Calculated properties

Br10 Cl2 Cs3 Ir2 Rb1 (Pmm2, no. 25), under an applied pressure of 4 GPa; SevenNet-l3i5 (machine-learned potential); volume: 28.5 Å³ per atom
Cs3 F6 Sb1 (R3, no. 146), using the Rb3SbF6 cell parameters; HSE06 hybrid DFT; calculated smallest direct gap: 6.002 eV
Bi2 Fe1 O6 Ru1 (P4/mmm, no. 123); mTASK; net magnetic moment: 0.62 μB per atom
SrNiGa3 (I4mm); r2SCAN meta-GGA; formation energy: -0.47 eV per atom
Mg1 Pb2 S4 Zn1 (Pmm2, no. 25), using the Pb2MgSnS4 cell parameters; HSEsol; calculated smallest direct gap: 1.514 eV
C5 N4 (R3c, no. 161); rev-vdW-DF2; onset of strong absorption (10 per μm): 5.922 eV; reflectance at 589 nm: 8.445 %; refractive index at 589 nm: 1.819; extinction coefficient at 589 nm: 0.000; refractive index at 193 nm: 3.182; extinction coefficient at 193 nm: 0.842
Mg3Y2CuAu (C2), C2 order; DFT (PBEsol); density: 5.363 g/cm³; mean distance to the nearest neighbour: 2.829 Å; lattice constant a: 8.262 Å; lattice constant b: 20.46 Å; lattice constant c: 5.642 Å; β of the conventional cell: 95.28 °
MoCo5Pt6 (Immm); DFT (PBEsol); volume: 13.2 Å³ per atom
Bi2 Zn1 (P-3m1, no. 164); DFT (PBEsol); mean Fermi velocity: 7.708 10⁵ m/s
Co1 Mg1 V2 (F-43m, no. 216); DFT-LDA (remark: doubtful: it includes the strain energy of another functional's geometry); formation energy: 0.30 eV per atom
Mo1 S4 Sn1 (P2/m, no. 10); optB88-vdW (remark: without LO-TO splitting); highest zone-center phonon frequency: 336 cm⁻¹
VF3, sheet; r2SCAN meta-GGA (remark: doubtful: the cells may be in different spin or electronic states, so their differences needn't come from the stated change); largest spin moment on one atom: 1.933 μB
H6 Mn1 Rb3 (Fm-3m, no. 225); HLE17; density of states within about 0.2 eV of the Fermi level: 0.274 states/eV per atom; spin polarisation near the Fermi level: 100 %; largest spin moment on one atom: 3.759 μB
Zr6GeSb2 (P-62m), P-62m order with 42% unlike pairs; r2SCAN meta-GGA (remark: doubtful: a label or description may not fit the structure that was computed); energy relative to the P-62m order with 50% unlike pairs: 80.64 meV/atom
C16H16N2Se4 (P-1); rVV10; calculated band gap: 1.07 eV
Ag4 In3 Ni1 (P2/m, no. 10), (100) biaxial strain, ε = +2%; DFT (PBEsol); volume: 18.3 Å³ per atom
Ba4 Hf3 O12 Ru1 (P4/mmm, no. 123); DFT (PBEsol) (remark: doubtful); volume: 13.8 Å³ per atom
Cu5 Si4 W1 (P4/mmm, no. 123); r2SCAN meta-GGA; density: 7.904 g/cm³; mean distance to the nearest neighbour: 2.492 Å; lattice constant a: 3.162 Å; lattice constant c: 12.90 Å; mean distance from the Cu site to its first shell of neighbours: 2.525 Å
C2 F6 Se1 (P21/m, no. 11), under an applied pressure of 3 GPa; GW (G0W0@r2SCAN); calculated band gap: 6.23 eV
Be1 Te2 Zn1 (Pm, no. 6), ordered, space group Pm, 58% unlike pairs; HSE06 hybrid DFT; calculated band gap: 2.64 eV
Ag1 Au1 Cd1 S4 Si1 (I-4, no. 82); MACE-MPA-0 (machine-learned potential); formation energy: -0.38 eV per atom
Sn2PbBi2 (I4/mmm); r2SCAN meta-GGA; density of states within about 0.2 eV of the Fermi level: 0.473 states/eV per atom
Co1 Ni2 Ru1 Si8 (R-3m, no. 166), under an applied pressure of 6 GPa; HSE06 hybrid DFT; density of states within about 0.4 eV of the Fermi level: 0.201 states/eV per atom
Ba1 H1 La1 S2 (P4/nmm, no. 129); r2SCAN meta-GGA; volume: 25.9 Å³ per atom